Calculated properties

| Compound | Space group | System | Theory | Remark | Result |
|---|---|---|---|---|---|
| tetragonal Fr2AsOF5 | #107 | -2.4% uniaxial deformation along [110] | MVS | doubtful | hole mass (harmonic mean over directions) 3.279 m_e |
| ScSb3Se4Te2 | Cm | -1% uniaxial strain along [010] | rev-vdW-DF2 | - | hole mass (harmonic mean over directions) 0.342 m_e; energy relative to the unstrained cell 0.602 meV/atom; uniaxial stress, positive in tension -0.651 GPa |